Simulation summary

At the DFT-PBE level, LiAgGeO3 [Pmm2] shows a formation energy of -1.32 eV/atom.
At the PET-OMAD-S (machine-learned potential) level, ZrTiGe2 [R-3m] shows a formation energy of -0.67 eV/atom.
At the MACE-MPA-0 (machine-learned potential) level, Ir2NiCoAl8 [C222] shows a formation energy of -0.57 eV/atom.
According to WC, TaNbBi2 [Cm] has a formation energy of 0.46 eV/atom.
According to DFT-r2SCAN, CaBe3O4 [P-62c] has a formation energy of -2.96 eV/atom.
According to MS2, SnHgSe2 [P-4m2] has a formation energy of -0.09 eV/atom.
According to DFT-PBE, NbTa3Si4 [Pmmm] has a formation energy of -0.26 eV/atom.
At the PBE+U level, NaMn2TlF7 [Imm2] shows a formation energy of -2.76 eV/atom.
At the DFT-PBEsol level, Cd3MgCo2O6 [P31m] (remark: not the ground state) shows a formation energy of -1.07 eV/atom.
At the DFT-r2SCAN level, BaPbTi2O6 [P4/mmm] shows a formation energy of -2.96 eV/atom.
According to DFT-r2SCAN, Zr2As3NS12 [Pm] has a formation energy of -0.44 eV/atom.
At the PET-OMat-S+D3(BJ) (machine-learned potential) level, LuCuBiI [P3m1] shows a formation energy of -0.18 eV/atom.
At the PET-OMAD-S (machine-learned potential) level, InGa3AsSb3 [R3m] shows a formation energy of -0.13 eV/atom.
At the DFT-r2SCAN level, ScSi2NbO8 [I-4m2] (remark: doubtful: it includes the strain energy of another functional's geometry) shows a formation energy of -3.19 eV/atom.
At the DFT-PBE level, CrCoF2Cl2 [Cmmm] shows a formation energy of -1.34 eV/atom.
According to DFT-PBE, Sn6O [P-31c] has a formation energy of -0.07 eV/atom.